First-principles data

| Formula | Symmetry | Case | Method | Remark | Specific surface energy [J m-2] |
|---|---|---|---|---|---|
| Au3 Hg1 Nb2 V10(2 1 1) surface | Pmmm | - | GGA-PBEsol | - | 2.42 |
| Zr2Nb5WFe11 | P-6m2 | (0001) surface | r²SCAN | - | 2.46 |
| B3 Mg1 N3 Se1(0001) surface | P-3 | - | r²SCAN | - | 0.03 |
| Ba1 Sb1 Te3(1 0 1) surface | P2_12_12_1 | - | r²SCAN | - | 0.34 |
| Al1 Cu1 Ni1 Sc1(2 1 0) surface | F-43m | without spin polarization | r²SCAN | perhaps lowered by a distortion | 1.79 |
| MgZnScAlS5 | P3m1 | (01-12) surface | r2SCAN+rVV10 | - | 0.61 |
| Pb1 Ti2(0001) surface | P6_3/mmc | - | r²SCAN | - | 1.27 |
| hollandite-type MnO2(3 1 0) surface | - | - | r2SCAN+U | - | 1.11 |
| Fr2Te | P63/mmc | (11-23) surface | r2SCAN+rVV10 | - | 0.29 |
| O6 Rh2 W1(1 0 0) surface | P4_2/mnm | - | r2SCAN+rVV10 | - | 1.88 |
| B20 FeGe | P213 | (110) surface | r²SCAN | - | 1.12 |
| half-Heusler MnNiSb(1 0 0) surface | - | - | r²SCAN | - | 1.44 |
| Mn1 Mo3(2 1 0) surface | Pm-3n | - | r²SCAN | - | 2.86 |
| Fe13 Si2(1 1 1) surface | P-1 | - | r²SCAN | - | 2.49 |
| FeScO3 | P63cm | (21-30) surface | r2SCAN+U | - | 1.26 |
| Al1 B1 O3(3 0 -1) surface | C2/c | - | r²SCAN | - | 1.26 |
| Zr3TaTc4C4 | Pma2 | (010) surface | GGA-PBEsol | - | 2.06 |
| C2 Co2 Lu1 Y1(1 1 3) surface | P4_2/mcm | - | r²SCAN | - | 2.02 |
| V4Rh | C2/m | (510) surface | r²SCAN | - | 2.87 |
| Al1 Cr1 In1 Mn1 Ti4(11-23) surface | R3m | - | r²SCAN | - | 1.98 |
| Be1 Hg1 Te2(1 0 0) surface | Pna2_1 | - | r2SCAN+rVV10 | - | 0.35 |
| La2ZnO2 | I4/mmm | (001) surface | r²SCAN | - | 0.75 |
| Ca2TaWO6 | P21/c | (110) surface | r²SCAN | may be polar | 1.48 |
| Bi4 Ca1 Fr4 Ra1 Sr2(0 1 1) surface | Pmn2_1 | - | r2SCAN+rVV10 | may be polar | 0.44 |
| Mg1 Nb2 O6(10-11) surface | P3 | - | r²SCAN | - | 1.01 |
| ZnGe2(NH3)2(CH3)2SeS3 | P1 | (101) surface | r²SCAN | may be polar | 0.18 |
| Cu3 Nb1 S4(0 0 1) surface | I-4 | - | r²SCAN | may be polar | 0.18 |
| MgCd2As2 | P-3m1 | (0001) surface | r2SCAN+rVV10 | - | 0.73 |
| Mn4ZnGa3 | P4/mmm | (201) surface | r²SCAN | - | 1.18 |
| As1 Cu2 S4 Tl1(2 1 1) surface | I-42m | - | r2SCAN+rVV10 | may be polar | 0.26 |
| Br1 I6 Nb3 Te1(0001) surface | P3m1 | - | r2SCAN+rVV10 | - | 0.15 |
| InSn2Bi | Pmmn | (001) surface | r2SCAN+rVV10 | - | 0.52 |